Simulation summary

Compound  System  Theory  Remark  C_Q(¹⁷O) [MHz]
amorphous InGaZnO4 with a low mass density of 5.53 g cm⁻³  O atom (bonded to 2 In and 1 Zn; 3.00 Å from the defect) at an O vacancy holding two H (charge 0; as two H on metals; the missing O was bonded to 2 In and 1 Zn; nearest metals In at 2.0 Å, Zn at 2.1 Å, In at 2.1 Å, Zn at 3.6 Å and Zn at 3.6 Å)  HSE06 on r²SCAN geometries  such values missed their lab check; a learned potential made the glass  4.37